FeCo intermetallic, (110)-oriented slab, approximately 8 Å thick, with Al on the outermost Co sites / DFT (LDA) / magnetic moment: 1.6 μB per atom
CoAg2Cu intermetallic (space group #99), (110) facet, 7.7 Å thick film / DFT (LDA) / magnetic moment: 0.4 μB per atom
TiVCr2O4Cl4, two-dimensional crystal / PBE+D2 / magnetic moment: 0.8 μB per atom
B27 FeB, (001) facet, 4.0 Å thick film / DFT-PBE / magnetic moment: 1.0 μB per atom